1. Sr5Sn3 [I4/mcm]: DFT (r2SCAN) net magnetic moment 0.00 μB/atom
2. calcium iron nitride Ca2FeN2 [No. 12]: DFT (r2SCAN) volume 15.6 Å³/atom
3. magnesium iridium boride Mg2Ir6B [No. 225], (100) slab: DFT (r2SCAN) surface energy 2.54 J/m2
4. gadolinium copper oxide GdCuO3 [No. 167]: r2SCAN+U calculated band gap 0.92 eV